Calculated properties

Formula  Case  Method  Remark  Mean energy of the second-lowest majority-spin Nb d level in the conduction band (above the valence band edge) [eV]  Bottom of the second-lowest majority-spin Nb d level in the conduction band (above the valence band edge) [eV]  Top of the second-lowest majority-spin Nb d level in the conduction band (above the valence band edge) [eV]  Filling of the second-lowest majority-spin Nb d level in the conduction band [%]  Share on Nb of the second-lowest majority-spin Nb d level in the conduction band [%]
Nb-substituted β-Ga2O3 (C2/m, Nb on Ga sites, Nb/(Nb+Ga) = 8.33 at.%, 3.2×10²¹ cm⁻³)  periodically repeated neutral dopants, site with 6 O neighbors and point symmetry m, r2SCAN lattice constants of the pristine host, no SOC  DFT (r2SCAN)  not checked against measurements; dopant states pin the Fermi level, so the carrier count is an estimate  3.96  3.78  4.03  82  78
Nb-doped ZnO (P63mc, 2.08% of Zn sites substituted, 8.8×10²⁰ cm⁻³)  periodic array of neutral dopants, at the undoped r2SCAN lattice, site symmetry m, no spin-orbit coupling  TASK on r2SCAN geometries  not checked against measurements; another form is close in energy, and other methods may prefer it; dopant states pin the Fermi level, so the carrier count is an estimate  3.28  3.26  3.29  41  77
R3m InGaZnO4 with 11.1% of the Ga atoms replaced by Nb (1.4×10²¹ cm⁻³)  Ga and Zn ordered into separate layers, periodic C_1h impurity centers in the neutral charge state, lattice vectors from r2SCAN before doping, SOC off  LAK on r2SCAN geometries  not checked against measurements; another form is close in energy, and other methods may prefer it  4.14  3.82  4.46  0.0  61